First-principles data

According to a collision-limit estimate on r²SCAN-D4//PBE0-D3(BJ), the gas-phase reaction AlCpCl2 → AlCl2 + Cp (remark: not checked against measurements) has a log10 of an upper bound on the high-pressure rate constant in s⁻¹ at 200 °C of -15.6, a log10 of an upper bound on the high-pressure rate constant in s⁻¹ at 300 °C of -9.5 and a log10 of an upper bound on the high-pressure rate constant in s⁻¹ at 400 °C of -5.3.
At the HSE06 (partly with r²SCAN force constants) + T-matrix and Boltzmann transport level, the Cr_Zn defect in rhombohedral ZnInGaO4 (indium gallium zinc oxide) (R3m, no. 160) (ordered model, charge +2, 2 unpaired electrons, no free-carrier scattering, 1e20 defects/cm³, averaged over directions) (remark: the same calculation in r2SCAN missed its lab check on dopants that give free carriers; leaves out scattering by the defect's spin or reorientation; the real, disordered material conducts heat much less well) shows a κ_lat at 300 K with the defects modeled as pure mass disorder of 25.2 W m-1 K-1.
At the LAK with a full core hole on r²SCAN geometries level, the mean spectrum of 8 random O atoms in amorphous In-Ga oxide (In:Ga = 3:1) (defect-free, quenched sample 4, 1 eV broadening, energy scale calibrated to ZnO's measured peak) (remark: not checked against measurements; a learned potential made the glass) shows an oxygen K-edge photoabsorption cross section at peak 1 of 2 of 0.93 Mb and an oxygen K-edge photoabsorption cross section at peak 2 of 2 of 0.70 Mb.
At the HSE06 level, interstitial H near the interface of SiO2 on the polar faces of 4H-SiC (0.6 Å into the amorphous SiO2 from interface 1, the Si face, (0001), of 4H-SiC against SiO2, bonded to 1 Si at charge +1, bonded to 1 Si at charge -1) (remark: one site in one model; this method missed its lab check; includes rebonding) shows a vertical charge transition level (charge 0 to +1) above the valence-band maximum of 4H-SiC of -0.25 eV, a relaxation energy after the vertical transition from charge 0 to +1 of 1.63 eV and a configuration coordinate displacement ΔQ for the +1/0 transition of 3.3 amu^½ Å.
According to r²SCAN+rVV10, NEt3 adsorbed on amorphous HfO2 with 6.7 OH per nm² (coverage 0.84 per nm², intact) (remark: one small patch, and a learned potential made the glass) has a net atoms-in-molecules (Bader) charge on the adsorbate of 0.02 e and a shift in the local vacuum level above the surface upon adsorption of -0.35 eV.
At the a mean-field microkinetic model on optB88-vdW//rev-vdW-DF2 (worse than guessing on published processes) level, thermal ALD of IrSi on Si-terminated IrSi(011) (axes b < a < c) from Ir(acac)3, then SiH4, then H2 (doses: 10 Pa for 2 s then 100 Pa for 10 s then 100 Pa for 10 s, with 5 s purges, acac: acetylacetonate) (remark: this model missed its lab check; growth from the precursor alone may be false; the model has no sink for the precursor's carbon, so any that stays limits growth; no growth of IrSi, with solid SiO2 favoured; that may be false, as this functional puts deposition too far uphill; not yet steady) shows a net GPC (Ir, 100 °C) of 0.00 atoms/nm² and a net GPC (Si, 100 °C) of 0.00 atoms/nm².
According to optB88-vdW//rev-vdW-DF2, the (111) face of orthorhombic Rh2Si (Pnma, no. 62) (outer planes as cut: Rh/Si/Si/Rh at depths of 0.0/0.6/0.8/0.9 Å, axes: 5.5 × 3.9 × 7.4 Å) (remark: not checked against measurements) has a WF of 4.70 eV.
According to r²SCAN+rVV10, V_O near the a-HfO2/1L-WS2 interface (6.1 Å into the amorphous HfO2 from interface 1, at a site bonded to 3 Hf) (remark: one site in one model; includes a wider rearrangement of the stack; not converged with the cell's size; a lower structure may be missing; the same calculation in HSE06 missed its lab check) has an effective U for charge state +1 of 0.11 eV.
According to PBEsol, Ti-site Mg at the (011) twin boundary in the C54 phase of TiSi2 (one solute atom per 1.13 nm², with a the shortest axis and c the longest) (remark: not checked against measurements; the fracture surfaces are metastable) has a free-surface minus interface segregation energy per solute atom (Rice-Wang, negative = embrittling), with the most stable site on either fracture surface of -2.01 eV.
According to rev-vdW-DF2, BF3/c-TaN(100), clean surface, distorted (coverage 0.65 per nm², intact) (remark: the thin slab distorts; the surface is metastable, as it has a lower form) has a d_min(B_ads-N_surf) of 1.51 Å.
According to HSE06 on r²SCAN+rVV10 geometries, Ge in place of Ga at the 180° domain wall on (10-10) in wurtzite GaN (the zigzag inversion boundary IDB*, charge +1, one defect per 99 Å² of wall, wall moving held flat) (remark: not checked against measurements) has a clean-wall barrier for an equal wall area of 3.425 eV.
According to PBEsol, a coherent, periodic (001) multilayer of perovskite-phase SrTiO3 and BaTiO3 (2 and 2 cation planes in turn, stress-free, space group Cm, pseudocubic axes a ≤ b) (remark: the same calculation in PBEsol on the r2SCAN+rVV10 structure missed its lab check; its symmetry isn't settled) has an a-axis high-frequency permittivity ε∞ of 6.09, an electronic dielectric constant ε∞ along b of 6.09 and an ε^∞_cc of 6.03.
At the scalar-relativistic r²SCAN level, a neutral Cl atom interacting with a neutral Ir atom in vacuum (lowest electronic state found, the interaction energy over the bare nuclei's repulsion) (remark: not checked against measurements) shows a V(r)/[Z₁Z₂e²/(4πε₀r)] at a separation of 0.7 Å of 0.0217, a V(r)/[Z₁Z₂e²/(4πε₀r)] at a separation of 0.8 Å of 0.0150 and a V(r)/[Z₁Z₂e²/(4πε₀r)] at a separation of 0.9 Å of 0.0102.
At the transition-state theory with Eckart tunneling on PBE0-D3(BJ)//ωB97X-D3(BJ) level, the homogeneous gas-phase silylation step CuCl + Si2H6 → Cu(SiH3) + SiH3Cl (remark: not checked against measurements; overstated, as the saddle lies below the reactants) shows a log10 of the high-pressure-limit rate constant (cm³ molecule⁻¹ s⁻¹) at 100 °C of -9.7, a log10 of the high-pressure-limit rate constant (cm³ molecule⁻¹ s⁻¹) at 200 °C of -10.2, a log10 of the high-pressure-limit rate constant (cm³ molecule⁻¹ s⁻¹) at 300 °C of -10.6 and a log10 of the high-pressure-limit rate constant (cm³ molecule⁻¹ s⁻¹) at 400 °C of -10.9.
According to one-shot HSE06 on r²SCAN+rVV10 orbitals and geometries, a T-phase (P42/nmc) HfO2 (101) film with 6 layers of metal ions and vacuum on both sides (indexed on a 3.6 × 3.6 × 5.2 Å cell, bare, doped with 1 Al for Hf and 1 interstitial H per 45 Å² cell, dopants in the middle layers) (remark: not checked against measurements; the doped film is only metastable) has an energy to incorporate Al from α-Al₂O₃ and H2O while expelling monoclinic HfO2 of 1.137 eV per Al.
According to optB88-vdW//r²SCAN+rVV10, the reaction O-H* + MoOCl4 → O-MoCl4(OH)* on a-SiO2 slab with 4.1 surface OH per nm² (1.45 nm² cell) (remark: r2SCAN+rVV10 missed its lab check on barriers; one patch of a glass that a learned potential made; the slab has a lower form) has an ETS − EIS, with the adsorbed state as initial state (IS) of 0.79 eV and an apparent activation energy relative to the separated reactants of -0.16 eV.